First-principles data

We ran DFT-PBEsol on the band of the bend of OH bonded to Si (the higher in wavenumber of 2 such; one mode per cell) at the reacting site before the step Zn-O-H* + HfCl4 → Zn-O-HfCl3* + HCl (earlier: ZnMe2 binds at O-H and loses Me as CH4, then H2O replaces the grafted group's Me with OH, releasing CH4) on α-cristobalite SiO2(101) surface with 4.9 single silanol groups per nm² (1.6 nm² surface cell) (remark: not checked against measurements) and found that its infrared intensity (per cell, field normal to the surface) is 12 km/mol.

We ran DFT-PBEsol on the band of the Ge-H stretch of GeH3 bonded to Si (the lower in wavenumber of 2 such; one mode per cell) at the reacting site after the step GeH4(g) → GeH3* + H* (at the two atoms of one dimer (bare Si and bare Sn)) on clean Si(001)-(2×1) surface (2.4 nm² surface cell) (remark: not checked against measurements; the product may have lower forms) and found that its infrared intensity (per cell, field normal to the surface) is 4.6 km/mol.